{"formula": "Sn7Si5", "sg": "P3m1", "xc": "GGA-PBEsol", "remark": "doubtful: the k-mesh, or the interpolation on it, may be too coarse", "N(E) within ~0.4 eV of E_F [states/eV per atom]": 0.200}